Calculated properties

1. Be-doped GaP (F-43m, 6.25% of Ga sites substituted, 1.5×10²¹ cm⁻³), neutral dopants in a periodic supercell, undoped r2SCAN lattice parameters, without SOC: TASK on r2SCAN geometries (remark: not checked against measurements) L-valley energy relative to the conduction band minimum in the undoped host 0.239 eV, change with doping in the height of the L valley above the conduction band edge -0.015 eV, Γ-valley offset from the conduction band edge in the undoped material 0.808 eV, doping-induced change in the conduction valley offset E_Γ − E_c -0.008 eV
2. AlSb:Si (F-43m, N_Si = 2.7×10²⁰ cm⁻³, 1.56% of Sb sites), neutral dopants in a periodic supercell, lattice constants fixed at the undoped r2SCAN+rVV10 values, without SOC: LAK on r2SCAN geometries (remark: not checked against measurements) L-valley energy relative to the conduction band minimum in the undoped host 0.216 eV, change with doping in the height of the L valley above the conduction band edge -0.002 eV, Γ-valley offset from the conduction band edge in the undoped material 0.706 eV, doping-induced change in the conduction valley offset E_Γ − E_c -0.004 eV
3. SiGe:V (F-43m, N_V = 7.3×10²⁰ cm⁻³, 3.12% of Ge sites), long-range-ordered alloy, regularly spaced neutral dopants, constrained to the pristine r2SCAN cell, no SO coupling: LAK on r2SCAN geometries (remark: not checked against measurements) L-valley energy relative to the conduction band minimum in the undoped host 0.451 eV, change with doping in the height of the L valley above the conduction band edge 0.005 eV